Formula	Case	Method	Remark	Result
CCHCH2CO on Ru(0001)	-	rev-vdW-DF2	this method missed its lab check	formation energy (against CH4(g), H2O(g) and H2(g)) 3.41 eV
Co(CO)3 adsorbed on the Si-terminated CoSi2(111) surface pre-covered by 2.7 Co nm⁻²	slab area 1.12 × 10⁻¹⁴ cm² per cell	optB88-vdW//rev-vdW-DF2	the same calculation in rev-vdW-DF2 missed its lab check on clean surfaces	formation energy (against Co(s), CH4(g), H2O(g) and H2(g)) 2.90 eV
NH2 on Mo(110) with 10.7 preadsorbed F atoms per nm²	slab area 1.12 × 10⁻¹⁴ cm² per cell	optB88-vdW//rev-vdW-DF2	the same calculation in rev-vdW-DF2 missed its lab check on clean surfaces; the layer has a lower arrangement that the search missed	formation energy (against NH3(g) and H2(g)) -1.19 eV; change in adsorption energy from the clean surface (positive if weaker) 0.07 eV
nitrogen substituting for oxygen in amorphous gallium zinc oxide with Ga:Zn = 5:1	on a threefold O site with Ga neighbors at 1.83, 1.84 and 1.92 Å in the pristine host, Fermi energy at the conduction band edge, with respect to ½N2 and ½O2	DD-PBE0	a learned potential made the glass; not checked against measurements, and a related check on crystals missed; a single hole may be bound too weakly; one site in one model	formation energy (charge 0) 4.80 eV
interstitial O in amorphous In-Ga-Zn oxide (In:Ga:Zn = 1:4:1)	at a site where it rests at charge 0 as a peroxide ion, with O bonded to Ga at 1.84 Å, Zn at 2.04 Å, and O bonded to In at 2.22 Å, Ga at 2.28 Å, Fermi level at the conduction band minimum, against ½O2	HSE06	a learned potential made the glass; not checked against measurements, and a related check on crystals missed; one site in one model; includes a lasting rearrangement of the glass	formation energy (charge 0) 1.14 eV; formation energy (charge -2) -2.00 eV
Ta(HF)(NH) adsorbed on (10-11)-oriented ε-TaN terminated by nitrogen atoms	-	r²SCAN+rVV10//rev-vdW-DF2	the same calculation in rev-vdW-DF2 missed its lab check; some starts fell apart, so it may be short-lived	formation energy (against Ta(s), HF(g), NH3(g) and H2(g)) -1.27 eV
AlCl2 adsorbed on Al/Ni-terminated NiAl(110)	-	optB88-vdW//rev-vdW-DF2	the same calculation in rev-vdW-DF2 missed its lab check	formation energy (against Al(s), HCl(g) and H2(g)) -3.60 eV
SiHOH adsorbed on Si-terminated t-MoSi2(112)	-	r²SCAN+rVV10//rev-vdW-DF2	the same calculation in rev-vdW-DF2 missed its lab check	formation energy (against H2O(g), SiH4(g) and H2(g)) -1.44 eV
Pt(CH2CHCH2)(CH2CHCH) adspecies on the Si-terminated (011) surface of PtSi (cell axes b < a < c)	-	rev-vdW-DF2	this method missed its lab check	formation energy (against Pt(s), CH4(g) and H2(g)) 4.07 eV
F_O in a-InGaZnO4	oxygen position formerly bound to gallium (1.83 Å) and indium (2.11, 2.18, 2.27 Å), electron chemical potential at the CBM, atomic references ½F2 and ½O2	HSE06	a learned potential made the glass; not checked against measurements; one site in one model	formation energy (charge +1) -0.62 eV
an O vacancy near the interface of GeO2 on Ge(001)	0.8 Å into the Ge from interface 2, at a site bonded to 2 Ge, Fermi level at the VBM of Ge, against O2 molecules	HSE06	one site in one model; not converged with the cell's size; not checked against measurements	formation energy (charge -1) 3.85 eV; formation energy (charge -2) 4.81 eV
N occupying the oxygen site in amorphous 2:3:1 In-Ga-Zn oxide	O position, pre-defect bond distances (Å): 1.86 (Ga), 2.05 (Zn), 2.10 (In), 2.30 (In), EC − EF = 0, ref. ½N2 and ½O2	HSE06	a learned potential made the glass; not checked against measurements, and a related check on crystals missed; a single hole may be bound too weakly; one site in one model	formation energy (charge 0) 5.02 eV
O2_i molecule in a-In-Ga-Zn-O at an In:Ga:Zn atomic ratio of 5:1:6	at a site beside a void where it rests at charge 0 as a triplet O2 molecule, with O bonded to Zn at 2.41 Å, and O bonded to Zn at 2.44 Å, Zn at 2.47 Å, Fermi level at the conduction band minimum, against O2 gas	HSE06 (relaxed in HSE06)	a learned potential made the glass; not checked against measurements, and a related check on crystals missed; without dispersion; one site in one model	formation energy (charge 0) 1.35 eV; formation energy (charge -1) 0.70 eV; formation energy (charge -2) 0.60 eV
interstitial oxygen in amorphous indium gallium zinc oxide (In:Ga:Zn = 1:1:4)	at a site where it rests at charge 0 as a peroxide ion, with O bonded to Zn at 2.00 Å, In at 2.23 Å, and O bonded to Zn at 1.97 Å, Zn at 1.98 Å, Fermi level at the conduction band minimum, against ½O2	DD-PBE0	a learned potential made the glass; not checked against measurements, and a related check on crystals missed; one site in one model; includes a lasting rearrangement of the glass	formation energy (charge -2) -2.07 eV
Al(CH2CHCH2)I* on Al/Co-terminated CoAl(110)	-	r²SCAN+rVV10//rev-vdW-DF2	the same calculation in rev-vdW-DF2 missed its lab check; the slab's lower magnetic state isn't used	formation energy (against Al(s), CH4(g), HI(g) and H2(g)) -0.48 eV
CF3C(O)2CHCO adsorbed on Cu(111)	-	r²SCAN+rVV10//rev-vdW-DF2	the same calculation in rev-vdW-DF2 missed its lab check	formation energy (against H2O(g), CH4(g), HF(g) and H2(g)) 8.54 eV